First-principles data

OFR2 run on ordered Hf0.75Zr0.25C (No. 123), Ta atom occupying a Hf lattice site (TaHf) (site 1 of 2), 1 out of 12 (remark: doubtful: it includes the strain energy of another functional's geometry) finished: ΔE_sub = 0.48 eV
HSE06 run on RuIr3 (No. 187), Cu atom occupying an Ir lattice site (CuIr) (next to 12 Ir), 1 out of 27 (remark: doubtful: it includes the strain energy of another functional's geometry) finished: ΔE_sub = 0.31 eV
HSE06 run on CaB2S4 (No. 9), neutral B vacancy (VB) (3-fold site), 42 atoms per supercell finished: computed largest eigenvalue gap in the neighborhood of the Fermi level = 1.401 eV, computed E_gap (HOMO-LUMO) = 1.309 eV, net spin magnetization integrated over the cell = 1 Bohr magnetons
PBEsol run on BaZnBiSb (No. 139) finished: single-crystal elastic constant C33 = 47.70 GPa, single-crystal elastic constant C44 = 22.81 GPa, Poisson's ratio (Voigt–Reuss–Hill average) = 0.256, aggregate compressional wave velocity V_P = 3.091 km s⁻¹, S-wave velocity of the polycrystalline material = 1.770 km s⁻¹, Debye temperature derived from elastic moduli = 188.8 K
WC run on Nb (No. 229), Pd at a substitutional site (PdNb), 1 out of 32 finished: D(E) averaged from about 0.4 eV below to about 0.4 eV above E_F = 1.335 states/eV per atom
PBEsol run on pyrite IrO2, Pd atom occupying an Ir lattice site (PdIr), 1 out of 16 finished: D(E) averaged from about 0.4 eV below to about 0.4 eV above E_F = 0.602 states/eV per atom
r2SCAN+SOC run on CdZn5S4Te2 (P3m1), As substituting for S (site 4 of 4), 1 in 16 (remark: doubtful: it includes the strain energy of another functional's geometry) finished: ΔE_sub = 2.28 eV
r2SCANh run on SrCaNI (P63mc), Te substituting for I, 1 in 8 finished: computed E_gap (HOMO-LUMO) = 0.000 eV
LDA run on MgZnGeO4 (No. 74) (remark: doubtful) finished: orientationally averaged effective hole mass (harmonic average) = 1.344 m0
r2SCAN run on Ba4CuAu2Zn (No. 8) finished: E_f = -0.43 eV per atom
r2SCAN+SOC run on Zr4GaSnC2 (No. 187), neutral Sn-on-Ga antisite (SnGa), 32-atom supercell, elemental reference states (remark: doubtful: it includes the strain energy of another functional's geometry) finished: energy of formation = -0.28 eV
PBEsol run on Ca2Ru2O7 (No. 74), Co atom occupying a Ru lattice site (CoRu) (site 1 of 2), 1 out of 8 finished: D(E) averaged from about 0.4 eV below to about 0.4 eV above E_F = 0.548 states/eV per atom, spin polarization around the Fermi energy = -7.18 %, maximum local spin moment = 1.162 Bohr magnetons
HSE06 run on Au2AgZn, (110) film, about 10 Å thick, with Cd for the outermost Ag finished: computed electronic band gap = 0.00 eV
LDA run on WPtCu (No. 129) finished: D(E) averaged from about 0.2 eV below to about 0.2 eV above E_F = 0.429 states/eV per atom
MACE-MPA-0 (machine-learned potential) run on Ge5S2Se2Te (Cm) (remark: doubtful: it relaxed to a cell whose proportions differ from the given one's by over 8%) finished: E_f = -0.18 eV per atom
PBEsol run on YAgSe2 (No. 164), (11-20) surface plane, film thickness 4.0 Å finished: surface formation energy = 0.45 J m-2
HSE03 run on Cs2PtF6 (P-3m1), (11-20) surface, 6.2 Å film finished: E_vac − E_CBM = 2.46 eV
vdW-DF2 run on Zr2ZnIn (Pmmm), (110) surface, 5.0 Å film (remark: doubtful: it includes the strain energy of another functional's geometry) finished: surface formation energy = 1.01 J m-2
HSE06 run on AuInSn (No. 216), neutral In-on-Au antisite (InAu), 24 atoms per supercell (remark: doubtful) finished: D(E) averaged from about 0.4 eV below to about 0.4 eV above E_F = 0.317 states/eV per atom
r2SCAN run on Nb3Ru4Al (No. 123) finished: D(E) averaged from about 0.4 eV below to about 0.4 eV above E_F = 0.654 states/eV per atom
HSE06 run on BaSrAl2Nb2O10 (No. 5) finished: mean separation ⟨d⟩ between strontium and its 7 closest neighbors = 2.573 Å, mean separation ⟨d⟩ between barium and its 7 closest neighbors = 2.686 Å
r2SCAN run on TaRuSi (No. 62), neutral Si vacancy (VSi), 24 atoms per supercell finished: mean outward displacement of first-shell atoms from the defect site = -0.117 Å, greatest distance moved by any host atom = 0.261 Å
PBEsol run on Sr3In2As4 (No. 12), (010) surface plane, film thickness 8.7 Å finished: ionization potential = 3.79 eV
HSE06 run on TbNi4Au (No. 216) finished: D(E) averaged from about 0.4 eV below to about 0.4 eV above E_F = 0.429 states/eV per atom, spin polarization around the Fermi energy = -41.70 %, maximum local spin moment = 6.305 Bohr magnetons
HISS run on Ti2TaCu6 (No. 191) finished: D(E) averaged from about 0.2 eV below to about 0.2 eV above E_F = 0.367 states/eV per atom
HLE17 run on HfZr2N (No. 166), (11-20) surface plane, film thickness 9.6 Å finished: D(E) averaged from about 0.2 eV below to about 0.2 eV above E_F = 1.085 states/eV per atom
MACE-MPA-0+D3(BJ) (machine-learned potential) run on L12 Pd3Sn, Al atom occupying a Pd lattice site (AlPd), 1 out of 24 finished: ΔE_sub = -0.50 eV
HISS run on YbAg2Si2 (No. 139), (100) surface plane, film thickness 6.2 Å (remark: doubtful) finished: work function φ = 4.13 eV
HSE06 run on ordered Mg0.5Cd0.5Se (No. 8), (010) surface plane, film thickness 8.5 Å finished: mean NN distance = 2.550 Å, film thickness measured between the outermost atomic centers = 6.836 Å, smallest interatomic separation = 2.505 Å
SOGGA run on MgPd3P (No. 11), (010) surface plane, film thickness 3.9 Å finished: D(E) averaged from about 0.2 eV below to about 0.2 eV above E_F = 0.435 states/eV per atom
HSE06 run on MgY3Ir2 (No. 123), (110) surface plane, film thickness 9.8 Å finished: computed electronic band gap = 0.00 eV
MACE-MPA-0 (machine-learned potential) run on BaEuCu2Ga4 (No. 38) finished: bulk modulus K = 43 GPa